DFT results

ordered Sr$_{0.5}$Ca$_{0.5}$SnO$_{3}$ (Pmn2$_{1}$), neutral Sr monovacancy (V$_{Sr}$), Sr-rich by r2SCAN → formation energy 10.2 eV